First-principles data

- monolayer NbOCl2 in the NbOI2 structure, biaxial strain of +1%, optimized from a polar starting geometry: r²SCAN+rVV10 (remark: not checked against measurements) lattice constant along the metal-oxygen chain axis 3.904 Å, lattice constant along the halogen-bridged axis 6.747 Å, height difference h between the uppermost and lowermost atomic planes 3.89 Å, metal dimerization (long minus short metal-metal distance across the halogen bridges) 0.853 Å, in-plane component of the 2D polarization 173 pC/m, effective charge from the dipole moment per metal atom divided by its polar displacement 9.5 e